DFT results

Calculations on Sc$_4$GeS$_2$ (R-3m) with r²SCAN yield a formation energy of -1.41 eV per atom.
Calculations on Lu$_3$Cu$_3$Ga$_8$ (Immm) with r²SCAN yield a formation energy of -0.47 eV per atom.